Relaxed structures from a DFT study of a Si dangling bond (backed by two Si and one Ge, a model of the Pb1 centre) near the interface of SiO2 on Si0.75Ge0.25(001) strained to Si

They can include metastable forms and reference structures, such as a clean host or a free molecule. Learned potentials proposed many of the starting structures, and made any amorphous part.

A reaction's end (Ge20H9NO69Si113), relaxed in r2SCAN:
212
Lattice="10.8886 0 0 0 10.8886 0 0.5327 0.1803 30.2467" pbc="T T T"
O 2.821 8.203 0.146
O 8.336 2.713 0.243
Si 4.413 4.118 0.644
Si 1.664 7.107 0.591
Si 3.941 9.326 0.623
Si 1.285 1.295 0.715
Si 9.147 9.108 0.739
Si 7.257 1.572 0.762
Si 9.449 3.785 0.831
Si 7.457 7.383 0.751
Si 2.818 5.421 1.841
Si 5.586 8.209 1.933
Si 2.83 0.045 1.964
Si 8.326 5.53 1.958
Si 0.1 8.207 1.958
Si 5.69 2.772 2.055
Si 8.297 10.853 2.089
Si 0.052 2.621 2.179
Si 4.218 1.407 3.32
Si 1.507 4.081 3.316
Si 4.21 6.781 3.251
Si 1.474 9.557 3.334
Si 7.007 4.156 3.391
Si 9.704 6.811 3.368
Si 6.856 9.556 3.4
Si 9.618 1.282 3.512
Si 2.873 8.175 4.643
Si 2.879 2.764 4.704
Ge 5.538 5.45 4.734
Si 8.299 8.19 4.701
Si 8.314 2.758 4.771
Ge 0.142 5.417 4.755
Ge 0.128 10.823 4.832
Ge 5.51 10.913 4.782
Ge 1.522 1.397 6.141
Si 4.196 4.082 6.147
Ge 1.539 6.839 6.122
Ge 6.947 6.842 6.136
Si 4.154 9.501 6.13
Ge 6.932 1.414 6.167
Si 9.664 4.06 6.168
Si 9.612 9.48 6.182
Si 11.014 2.725 7.545
Si 5.548 2.758 7.542
Si 2.873 5.449 7.53
Si 8.303 5.428 7.509
Si 5.542 8.194 7.516
Si 11.004 8.155 7.523
Si 2.844 10.872 7.521
Si 8.292 10.888 7.535
Si 4.186 1.376 8.86
Si 9.637 1.37 8.906
Si 1.517 4.066 8.874
Si 6.949 4.085 8.891
Si 4.204 6.834 8.903
Si 9.652 6.786 8.868
Si 1.476 9.517 8.88
Si 6.913 9.535 8.88
Si 8.287 8.155 10.2
Si 2.873 2.728 10.253
Si 8.299 2.746 10.282
Ge 5.57 5.437 10.282
Ge 11.014 5.402 10.251
Si 2.849 8.205 10.269
Ge 5.521 10.904 10.26
Ge 10.988 10.858 10.288
Si 9.587 9.459 11.626
Ge 1.53 1.362 11.675
Ge 6.889 1.41 11.69
Si 4.205 4.059 11.67
Si 9.67 4.061 11.682
Ge 1.512 6.792 11.662
Ge 6.968 6.839 11.688
Si 4.16 9.572 11.685
Si 11.039 2.713 13.042
Si 2.918 5.434 13.05
Si 10.936 8.107 12.994
Si 5.538 8.229 13.002
Si 8.215 10.804 12.968
Si 5.515 2.771 13.135
Si 8.357 5.441 13.057
Si 2.841 10.895 13.145
Si 9.615 1.25 14.227
Si 1.436 9.382 14.331
Si 1.551 4.075 14.392
Si 6.989 4.129 14.417
Si 4.24 6.89 14.381
Si 6.859 9.534 14.426
Si 9.65 6.806 14.489
Si 4.162 1.426 14.564
Si 8.307 2.601 15.611
Si 10.904 10.713 15.582
Ge 11.072 5.398 15.814
Ge 5.835 5.738 15.759
Si 2.689 8.007 15.756
Si 8.269 8.229 15.793
Si 3.023 3.022 15.938
Ge 5.513 10.886 15.913
O 1.095 0.84 16.304
Si 10.003 3.551 16.862
Si 4.302 4.641 17.033
Si 7.233 1.173 17.112
Si 3.879 9.53 17.055
Si 9.377 9.789 17.093
Si 0.766 1.982 17.394
O 2.252 2.676 17.423
Si 1.728 6.382 17.364
Ge 6.931 7.188 17.478
O 3.264 5.779 17.6
O 8.329 10.948 17.603
H 2.987 10.468 17.796
H 9.559 3.912 18.228
O 5.06 4.004 18.331
O 6.823 2.039 18.437
O 1.063 7.525 18.361
O 9.841 9.075 18.504
H 1.697 4.152 18.594
Si 5.303 8.559 18.583
O 11.214 1.263 18.777
N 1.271 5.051 18.81
H 11.169 4.919 18.999
Si 6.355 3.436 19.099
O 7.586 4.503 19.163
O 9.62 6.472 19.177
Si 10.589 7.805 19.169
Si 8.024 6.07 19.366
O 5.887 9.87 19.42
H 1.689 5.367 19.683
O 4.769 7.53 19.764
Si 10.932 1.272 20.362
O 5.867 3.149 20.601
O 9.343 1.22 20.721
O 11.019 8.187 20.683
O 0.692 2.639 20.924
Si 5.631 10.432 20.92
O 4.659 0.83 21.014
O 7.772 6.368 20.962
O 0.713 10.818 20.989
O 3.282 3.019 21.246
Si 4.581 7.691 21.366
Si 4.746 2.383 21.465
O 7.047 10.902 21.519
Si 10.94 9.486 21.642
O 1.603 4.978 21.707
O 3.056 7.262 21.72
Si 8.587 0.295 21.832
Si 1.812 3.347 21.844
O 4.924 9.229 21.763
O 9.366 9.768 21.91
O 5.548 6.713 22.207
Si 7.048 6.151 22.403
Si 2.364 6.101 22.606
O 7.018 4.592 22.872
O 5.237 2.574 22.999
O 0.809 9.194 23.028
O 8.696 1.031 23.257
O 1.574 2.798 23.335
O 3.511 5.27 23.376
O 7.748 7.006 23.587
O 1.382 6.734 23.707
Si 6.233 3.545 23.841
H 2.025 3.204 24.084
Si 0.691 8.105 24.213
O 10.05 7.772 24.517
Si 8.086 1.239 24.73
O 7.217 2.603 24.707
O 5.377 4.405 24.913
Si 3.946 5.137 24.919
Si 8.602 7.249 24.94
O 7.185 10.828 25.14
O 1.391 8.672 25.532
O 2.776 4.2 25.552
O 4.038 6.591 25.598
O 9.334 1.446 25.737
O 8.725 5.84 25.745
O 7.968 8.398 25.899
O 5.447 8.844 25.95
Si 6.888 9.582 26.147
H 2.861 10.644 26.123
O 0.766 2.702 26.382
Si 4.553 7.688 26.676
Si 2.17 9.483 26.693
Si 10.161 2.25 26.864
Si 2.039 3.578 26.852
O 9.361 3.627 27.197
Si 8.97 5.205 27.217
O 3.267 8.439 27.314
O 3.111 2.628 27.593
O 6.932 10.21 27.645
O 5.268 4.183 27.658
O 1.627 4.808 27.803
O 5.417 6.863 27.78
O 1.109 9.997 27.8
O 10.18 6.047 27.922
O 5.377 1.472 27.965
O 10.346 1.212 28.099
O 7.601 5.364 28.053
Si 4.567 2.839 28.258
Si 6.022 5.464 28.339
Si 6.157 0.256 28.717
Si 0.579 5.551 28.782
Si 11.018 10.796 28.809
O 9.912 9.765 29.405
O 1.382 6.755 29.501
O 5.104 10.215 29.526
H 7.709 7.331 29.561
O 7.225 0.956 29.698
O 4.428 3.127 29.846
O 10.92 4.469 29.84
O 5.775 5.375 29.944
H 2.345 2.416 29.971
O 0.938 0.374 30.123

A reaction's end (Ge20H9NO69Si113), relaxed in r2SCAN:
212
Lattice="10.8886 0 0 0 10.8886 0 0.5327 0.1803 30.2467" pbc="T T T"
O 2.821 8.204 0.141
O 8.336 2.717 0.241
Si 4.408 4.13 0.634
Si 1.66 7.112 0.585
Si 3.943 9.326 0.616
Si 1.288 1.292 0.704
Si 7.46 7.386 0.749
Si 9.149 9.113 0.736
Si 7.256 1.576 0.757
Si 9.449 3.788 0.829
Si 2.814 5.425 1.838
Si 5.587 8.21 1.931
Si 2.834 0.047 1.958
Si 5.69 2.782 2.047
Si 8.328 5.533 1.958
Si 0.101 8.212 1.958
Si 8.297 10.857 2.086
Si 0.053 2.617 2.172
Si 4.21 6.782 3.249
Si 4.223 1.41 3.313
Si 1.508 4.078 3.311
Si 1.478 9.56 3.332
Si 7.008 4.159 3.391
Si 9.707 6.812 3.366
Si 6.858 9.557 3.398
Si 9.62 1.283 3.51
Si 2.876 8.177 4.644
Si 2.883 2.764 4.7
Ge 5.538 5.452 4.734
Si 8.302 8.192 4.7
Ge 5.514 0.027 4.778
Si 8.318 2.76 4.771
Ge 0.146 5.415 4.751
Ge 0.132 10.824 4.831
Ge 1.529 1.396 6.14
Si 4.197 4.081 6.146
Ge 1.542 6.838 6.12
Ge 6.95 6.844 6.135
Si 4.16 9.504 6.13
Ge 6.937 1.413 6.166
Si 9.67 4.061 6.17
Si 9.616 9.48 6.181
Si 0.132 2.721 7.545
Si 5.555 2.76 7.54
Si 2.873 5.447 7.53
Si 8.309 5.431 7.509
Si 5.547 8.196 7.517
Si 11.008 8.154 7.522
Si 2.852 10.874 7.524
Si 8.297 10.887 7.536
Si 4.196 1.381 8.864
Si 9.645 1.367 8.908
Si 1.517 4.064 8.879
Si 6.958 4.085 8.89
Si 4.21 6.829 8.899
Si 9.653 6.792 8.872
Si 1.483 9.512 8.877
Si 6.919 9.536 8.885
Si 8.293 8.161 10.212
Si 2.887 2.738 10.257
Si 8.309 2.745 10.283
Ge 5.582 5.44 10.28
Ge 11 5.393 10.254
Si 2.853 8.196 10.266
Ge 10.997 10.849 10.288
Ge 5.535 10.911 10.268
Si 9.595 9.462 11.643
Ge 1.538 1.364 11.661
Ge 6.912 1.413 11.701
Si 4.229 4.065 11.677
Si 9.655 4.064 11.702
Ge 1.513 6.774 11.652
Ge 6.976 6.834 11.697
Si 4.169 9.563 11.673
Si 11.051 2.715 13.029
Si 2.922 5.431 13.049
Si 10.922 8.063 12.989
Si 5.556 8.241 13.002
Si 8.247 10.826 12.998
Si 5.546 2.78 13.144
Si 8.326 5.428 13.101
Si 2.854 10.892 13.12
Si 9.64 1.296 14.261
Si 1.404 9.396 14.27
Si 1.588 4.032 14.38
Si 4.246 6.9 14.37
Si 6.883 9.536 14.434
Si 4.201 1.406 14.531
Si 6.959 4.139 14.506
Si 9.648 6.773 14.517
Si 10.915 10.714 15.564
Si 8.392 2.665 15.685
Si 2.773 8.162 15.701
Ge 11.114 5.34 15.797
Ge 5.734 5.762 15.846
Si 8.258 8.223 15.82
Si 3.062 2.956 15.911
Ge 5.572 10.921 15.914
O 1.212 0.69 16.305
H 8.734 5.569 16.833
H 8.206 5.044 16.875
Si 10.197 3.474 16.967
Si 7.3 1.194 17.134
Si 4.183 4.605 17.082
Si 1.783 6.558 17.111
Si 3.896 9.653 17.089
Si 9.41 9.781 17.088
Si 0.907 1.854 17.396
O 2.386 2.539 17.402
Ge 6.837 7.27 17.502
O 8.37 10.938 17.642
O 2.996 5.598 17.655
H 2.985 10.588 17.795
O 6.841 2.082 18.432
O 4.965 3.971 18.364
O 1.038 7.187 18.419
O 10.01 9.038 18.428
Si 5.252 8.623 18.619
N 10.105 3.795 18.654
O 0.444 1.112 18.765
H 10.17 4.737 19
Si 6.288 3.444 19.113
H 9.477 3.258 19.234
O 7.458 4.574 19.176
O 9.494 6.521 19.177
Si 10.603 7.721 19.165
Si 7.902 6.137 19.392
O 5.878 9.9 19.46
O 4.698 7.576 19.77
Si 11.003 1.189 20.341
O 5.863 3.104 20.617
O 9.394 1.149 20.672
O 11.034 8.13 20.668
O 0.727 2.542 20.937
O 7.722 6.415 20.996
Si 5.641 10.425 20.977
O 0.755 10.738 21.001
O 4.651 0.803 21.083
O 3.29 3.009 21.257
Si 4.533 7.691 21.384
Si 4.734 2.365 21.496
O 7.072 10.896 21.535
O 1.582 4.96 21.643
Si 10.955 9.421 21.642
Si 8.626 0.268 21.816
Si 1.806 3.342 21.814
O 3.01 7.287 21.751
O 4.949 9.207 21.806
O 9.381 9.727 21.9
O 5.48 6.669 22.193
Si 6.989 6.153 22.424
Si 2.322 6.067 22.566
O 7.007 4.587 22.863
O 5.237 2.56 23.024
O 0.806 9.126 23.037
O 8.738 1.025 23.234
O 1.566 2.83 23.325
O 3.48 5.248 23.347
O 7.643 7.012 23.631
O 1.332 6.655 23.693
Si 6.234 3.54 23.844
H 2.011 3.263 24.061
Si 0.653 8.026 24.207
O 9.997 7.72 24.463
Si 8.115 1.238 24.703
O 7.241 2.602 24.689
O 5.372 4.412 24.902
Si 3.938 5.146 24.884
Si 8.558 7.235 24.947
O 7.214 10.826 25.119
O 4.05 6.611 25.543
O 2.779 4.226 25.556
O 1.321 8.565 25.558
O 9.355 1.447 25.719
O 8.688 5.826 25.752
O 7.976 8.399 25.92
O 5.456 8.86 25.932
H 2.781 10.585 26.014
Si 6.899 9.592 26.137
O 0.766 2.722 26.381
Si 4.558 7.695 26.638
Si 2.131 9.436 26.653
Si 2.042 3.593 26.847
Si 10.166 2.252 26.855
O 9.35 3.618 27.2
Si 8.959 5.195 27.22
O 3.268 8.438 27.278
O 3.11 2.635 27.586
O 6.934 10.227 27.632
O 5.273 4.183 27.651
O 5.418 6.862 27.743
O 1.635 4.816 27.811
O 1.104 9.981 27.782
O 10.177 6.04 27.91
O 5.371 1.475 27.966
O 10.355 1.208 28.087
O 7.601 5.361 28.074
Si 4.565 2.844 28.252
Si 6.016 5.47 28.327
Si 6.157 0.261 28.711
Si 0.576 5.557 28.777
Si 11.025 10.79 28.793
O 9.917 9.768 29.403
O 1.37 6.766 29.499
O 5.111 10.212 29.521
H 7.712 7.334 29.56
O 7.223 0.96 29.696
O 4.425 3.136 29.841
O 10.918 4.479 29.841
O 5.75 5.398 29.932
H 2.347 2.423 29.97
O 0.957 0.367 30.101

A reaction's end (Ge20H9NO69Si113), relaxed in r2SCAN:
212
Lattice="10.8886 0 0 0 10.8886 0 0.5327 0.1803 30.2467" pbc="T T T"
O 2.811 8.215 0.139
O 8.323 2.727 0.234
Si 4.41 4.12 0.632
Si 1.653 7.118 0.578
Si 3.934 9.334 0.617
Si 1.286 1.301 0.702
Si 7.45 7.398 0.745
Si 9.145 9.12 0.737
Si 7.253 1.579 0.754
Si 9.436 3.801 0.82
Si 2.812 5.43 1.825
Si 5.579 8.222 1.929
Si 2.831 0.061 1.958
Si 5.687 2.782 2.05
Si 8.317 5.545 1.953
Si 0.096 8.219 1.954
Si 8.295 10.868 2.085
Si 0.043 2.631 2.16
Si 4.198 6.795 3.242
Si 4.213 1.423 3.316
Si 1.498 4.093 3.301
Si 1.467 9.577 3.327
Si 6.998 4.174 3.387
Si 9.695 6.827 3.362
Si 6.848 9.573 3.393
Si 9.611 1.304 3.507
Si 2.865 8.196 4.637
Si 2.872 2.784 4.694
Ge 0.136 5.433 4.742
Ge 5.527 5.471 4.729
Si 8.292 8.21 4.695
Ge 5.505 0.043 4.776
Si 8.309 2.782 4.769
Ge 0.122 10.845 4.826
Ge 1.516 1.421 6.136
Si 4.182 4.105 6.141
Ge 1.526 6.862 6.111
Ge 6.936 6.866 6.13
Si 4.147 9.526 6.125
Ge 6.922 1.437 6.159
Si 9.659 4.088 6.166
Si 9.601 9.506 6.174
Si 5.54 2.785 7.534
Si 11.009 2.751 7.54
Si 2.857 5.475 7.521
Si 8.298 5.462 7.507
Si 5.535 8.222 7.512
Si 10.995 8.182 7.514
Si 2.841 10.901 7.52
Si 8.281 10.915 7.529
Si 4.178 1.413 8.862
Si 9.627 1.4 8.897
Si 1.502 4.1 8.876
Si 6.944 4.111 8.88
Si 9.637 6.832 8.871
Si 4.191 6.86 8.889
Si 1.467 9.543 8.87
Si 6.901 9.568 8.879
Ge 10.984 5.431 10.249
Si 8.279 8.208 10.213
Si 2.87 2.775 10.256
Si 8.293 2.776 10.278
Ge 5.562 5.467 10.26
Si 2.837 8.229 10.258
Ge 5.519 10.945 10.265
Ge 10.979 10.887 10.273
Ge 1.496 6.813 11.648
Si 9.579 9.522 11.645
Ge 1.504 1.409 11.651
Ge 6.897 1.445 11.699
Si 4.221 4.101 11.673
Si 9.636 4.104 11.695
Ge 6.95 6.865 11.668
Si 4.143 9.604 11.667
Si 11.026 2.761 13.033
Si 2.907 5.466 13.038
Si 10.908 8.117 12.976
Si 5.54 8.271 12.974
Si 8.241 10.89 13.021
Si 5.538 2.815 13.143
Si 8.292 5.468 13.077
Si 2.816 10.942 13.105
Si 9.6 1.397 14.312
Si 4.226 6.943 14.346
Si 1.363 9.467 14.272
Si 1.57 4.076 14.377
Si 6.872 9.552 14.407
Si 4.164 1.45 14.51
Si 6.956 4.175 14.51
Si 9.608 6.827 14.475
Si 10.856 10.773 15.581
Ge 11.074 5.424 15.735
Si 2.761 8.228 15.671
Si 8.38 2.777 15.791
Ge 5.699 5.769 15.809
Si 8.242 8.245 15.814
Ge 5.536 10.931 15.843
Si 3.046 2.995 15.928
O 1.15 0.718 16.358
Si 10.263 3.614 17.029
Si 1.732 6.639 17.046
Si 7.189 1.234 17.079
Si 4.132 4.681 17.089
Si 3.923 9.661 17.085
Si 9.333 9.841 17.096
Si 0.898 1.897 17.439
O 2.392 2.542 17.416
Ge 6.846 7.205 17.448
O 2.933 5.678 17.611
O 8.252 10.975 17.62
H 3.028 10.592 17.819
O 6.498 2.068 18.31
O 0.971 7.299 18.33
O 4.9 4.16 18.429
O 9.947 9.153 18.465
N 10.55 4.175 18.626
Si 5.282 8.576 18.594
O 0.438 1.179 18.827
H 8.841 2.663 18.87
H 10.451 5.142 18.872
H 8.847 1.938 18.994
O 7.5 4.498 19.035
Si 6.215 3.476 19.059
O 9.447 6.617 19.13
Si 10.561 7.808 19.132
Si 7.902 6.072 19.317
H 10.526 3.6 19.451
O 5.94 9.825 19.453
O 4.69 7.541 19.739
Si 11.032 1.122 20.41
O 5.863 3.152 20.592
O 11.047 8.121 20.641
O 9.446 1.006 20.773
O 7.701 6.296 20.927
O 4.765 0.787 21.041
O 0.702 2.504 21.01
Si 5.688 10.36 20.965
O 0.83 10.679 21.029
O 3.297 2.914 21.259
Si 4.529 7.653 21.354
Si 4.781 2.344 21.474
O 7.126 10.731 21.58
O 1.608 4.89 21.675
O 3.015 7.223 21.736
Si 11.025 9.362 21.677
O 4.912 9.178 21.772
Si 8.662 0.146 21.907
Si 1.837 3.277 21.856
O 9.465 9.639 22.032
O 5.502 6.656 22.166
Si 7.003 6.113 22.384
Si 2.352 6.01 22.578
O 7.019 4.564 22.873
O 5.278 2.532 23.005
O 0.916 9.036 23.041
O 8.736 0.963 23.286
O 3.529 5.207 23.347
O 1.626 2.762 23.367
O 7.691 6.99 23.564
O 1.373 6.581 23.726
Si 6.253 3.515 23.849
H 2.068 3.203 24.101
Si 0.695 7.959 24.224
O 10.028 7.68 24.445
Si 8.112 1.215 24.745
O 7.26 2.589 24.704
O 5.385 4.37 24.916
Si 3.96 5.117 24.894
Si 8.573 7.214 24.905
O 7.189 10.823 25.157
O 4.066 6.583 25.55
O 2.787 4.21 25.56
O 1.326 8.506 25.588
O 8.679 5.811 25.727
O 9.356 1.421 25.756
O 7.983 8.386 25.868
O 5.459 8.833 25.943
H 2.78 10.541 26.001
Si 6.901 9.564 26.146
O 0.775 2.713 26.388
Si 4.563 7.669 26.649
Si 2.135 9.403 26.665
Si 10.176 2.246 26.871
Si 2.053 3.581 26.856
O 9.359 3.615 27.193
Si 8.968 5.194 27.199
O 3.275 8.411 27.294
O 3.126 2.622 27.585
O 5.296 4.164 27.653
O 6.944 10.183 27.651
O 1.649 4.803 27.822
O 5.425 6.842 27.754
O 1.111 9.971 27.784
O 10.196 6.042 27.868
O 5.388 1.458 27.954
O 10.377 1.214 28.11
O 7.619 5.362 28.068
Si 4.582 2.827 28.25
Si 6.035 5.453 28.331
Si 6.166 0.243 28.711
Si 0.578 5.561 28.763
Si 11.038 10.784 28.801
O 9.92 9.77 29.403
O 1.366 6.774 29.488
O 5.104 10.213 29.521
H 7.701 7.349 29.556
O 7.227 0.951 29.695
O 4.436 3.119 29.839
O 10.895 4.497 29.826
O 5.77 5.378 29.934
H 2.334 2.43 29.958
O 0.975 0.351 30.108

A reaction's end (Ge20H9NO69Si113), relaxed in r2SCAN:
212
Lattice="10.8886 0 0 0 10.8886 0 0.5327 0.1803 30.2467" pbc="T T T"
O 2.834 8.202 0.182
O 8.344 2.718 0.283
Si 1.672 7.107 0.619
Si 1.296 1.286 0.736
Si 4.41 4.126 0.681
Si 3.953 9.326 0.657
Si 7.267 1.574 0.794
Si 7.471 7.388 0.791
Si 9.159 9.116 0.774
Si 9.46 3.789 0.863
Si 2.823 5.427 1.884
Si 2.843 0.048 1.997
Si 8.339 5.533 1.996
Si 0.113 8.211 1.99
Si 5.599 8.213 1.972
Si 5.699 2.777 2.085
Si 8.309 10.859 2.126
Si 0.067 2.619 2.204
Si 4.223 6.785 3.29
Si 4.233 1.409 3.354
Si 1.518 4.079 3.353
Si 7.02 4.158 3.427
Si 9.72 6.814 3.403
Si 1.49 9.559 3.37
Si 6.871 9.559 3.438
Si 9.635 1.287 3.547
Si 2.897 2.767 4.74
Si 2.891 8.181 4.684
Si 8.318 8.195 4.739
Ge 5.528 0.03 4.819
Si 8.334 2.764 4.809
Ge 0.159 5.42 4.792
Ge 5.554 5.455 4.773
Ge 0.146 10.828 4.868
Ge 1.543 1.401 6.18
Ge 6.954 1.416 6.205
Si 4.214 4.084 6.186
Si 9.684 4.066 6.211
Ge 1.559 6.841 6.16
Ge 6.968 6.846 6.175
Si 4.177 9.507 6.171
Si 9.633 9.484 6.219
Si 0.151 2.731 7.588
Si 5.573 2.764 7.58
Si 8.326 5.436 7.552
Si 2.893 5.453 7.571
Si 0.14 8.16 7.561
Si 5.568 8.2 7.558
Si 2.868 10.88 7.563
Si 8.317 10.893 7.575
Si 4.212 1.386 8.902
Si 9.663 1.375 8.948
Si 1.539 4.074 8.925
Si 6.975 4.089 8.932
Si 4.23 6.836 8.941
Si 9.677 6.796 8.912
Si 1.503 9.52 8.919
Si 6.942 9.54 8.925
Si 2.91 2.745 10.302
Si 8.327 2.751 10.325
Ge 5.599 5.444 10.323
Ge 11.03 5.408 10.303
Si 2.876 8.205 10.308
Si 8.322 8.168 10.251
Ge 5.551 10.915 10.302
Ge 11.022 10.865 10.328
Ge 1.563 1.375 11.711
Ge 6.919 1.42 11.736
Si 4.246 4.073 11.727
Si 9.685 4.067 11.738
Ge 1.541 6.795 11.707
Ge 7.005 6.835 11.729
Si 9.624 9.476 11.678
Si 4.194 9.57 11.716
Si 10.964 8.107 13.043
Si 5.585 8.238 13.032
Si 8.255 10.828 13.019
Si 11.073 2.724 13.082
Si 2.94 5.437 13.104
Si 8.364 5.435 13.13
Si 5.565 2.788 13.195
Si 2.888 10.908 13.168
Si 9.643 1.291 14.281
Si 1.45 9.432 14.35
Si 1.588 4.061 14.447
Si 4.298 6.888 14.41
Si 7.007 4.139 14.538
Si 9.677 6.801 14.536
Si 6.911 9.53 14.46
Si 4.213 1.424 14.595
Si 10.929 10.753 15.62
Si 8.411 2.654 15.728
Si 2.836 8.162 15.739
Si 8.3 8.22 15.839
Ge 11.123 5.414 15.857
Ge 5.798 5.741 15.883
Ge 5.612 10.921 15.933
Si 3.058 2.976 15.987
O 1.103 0.883 16.345
Si 10.11 3.616 17.018
Si 4.242 4.603 17.131
Si 3.987 9.625 17.126
Si 9.45 9.756 17.128
Si 7.337 1.163 17.172
Si 1.848 6.578 17.164
Si 0.841 2.004 17.485
O 2.348 2.624 17.486
Ge 6.962 7.192 17.537
O 3.06 5.607 17.695
O 8.403 10.907 17.682
H 3.058 10.553 17.829
O 5.054 3.986 18.403
H 9.683 3.983 18.38
O 6.844 2.02 18.47
O 1.14 7.221 18.484
O 10.031 8.977 18.454
Si 5.366 8.582 18.646
O 0.35 1.216 18.814
Si 6.375 3.417 19.134
O 7.597 4.49 19.161
O 9.622 6.429 19.225
Si 10.665 7.682 19.207
Si 8.04 6.044 19.412
O 5.974 9.867 19.495
O 4.766 7.557 19.792
Si 10.961 1.24 20.401
O 5.949 3.113 20.647
O 11.062 8.141 20.707
O 9.372 1.202 20.776
O 0.729 2.6 20.95
O 4.681 0.82 21.035
O 7.769 6.333 21.003
Si 5.668 10.433 20.988
O 0.729 10.775 21.021
O 3.341 3.044 21.131
Si 4.575 7.698 21.399
Si 4.767 2.381 21.461
O 7.063 10.921 21.616
O 1.626 4.96 21.694
Si 10.95 9.442 21.662
Si 1.89 3.346 21.781
O 3.053 7.288 21.759
O 4.945 9.228 21.809
Si 8.62 0.275 21.89
O 9.369 9.728 21.906
O 5.539 6.702 22.22
Si 7.032 6.141 22.44
Si 2.361 6.088 22.595
O 6.999 4.583 22.918
O 5.186 2.587 23.013
O 0.785 9.16 23.069
O 8.768 0.987 23.326
O 1.78 2.727 23.27
O 3.514 5.282 23.392
H 10.544 3.186 23.613
H 9.184 4.09 23.63
O 7.723 6.998 23.628
O 1.353 6.689 23.7
Si 6.195 3.528 23.869
H 2.179 3.168 24.029
H 10.611 4.746 24.04
N 10.048 3.906 24.124
Si 0.675 8.056 24.24
O 10.039 7.703 24.551
O 7.192 2.571 24.695
Si 8.083 1.224 24.769
Si 3.927 5.136 24.939
O 5.348 4.382 24.951
Si 8.573 7.245 24.987
O 7.146 10.828 25.147
O 2.746 4.204 25.559
O 4.034 6.582 25.633
O 1.378 8.605 25.566
O 9.279 1.406 25.835
O 8.64 5.86 25.826
O 7.971 8.43 25.916
O 5.439 8.838 25.979
H 2.828 10.608 26.108
Si 6.872 9.592 26.169
O 0.769 2.671 26.43
Si 4.549 7.683 26.708
Si 2.15 9.454 26.708
Si 10.146 2.26 26.894
Si 2.029 3.572 26.87
O 9.353 3.624 27.279
Si 8.961 5.199 27.269
O 3.261 8.432 27.345
O 3.126 2.644 27.606
O 5.286 4.192 27.699
O 6.923 10.222 27.666
O 1.627 4.802 27.827
O 5.426 6.868 27.811
O 1.092 9.986 27.811
O 10.187 6.05 27.943
O 5.38 1.484 28.012
O 10.354 1.224 28.145
O 7.614 5.362 28.147
Si 4.571 2.853 28.291
Si 6.03 5.474 28.387
Si 6.162 0.263 28.75
Si 0.585 5.553 28.804
Si 11.02 10.8 28.83
O 9.917 9.771 29.442
O 1.396 6.753 29.528
H 7.719 7.34 29.603
O 5.114 10.217 29.563
O 7.235 0.952 29.734
O 4.419 3.144 29.88
O 10.928 4.483 29.877
H 2.351 2.408 29.991
O 5.756 5.398 29.99
O 0.964 0.353 30.143
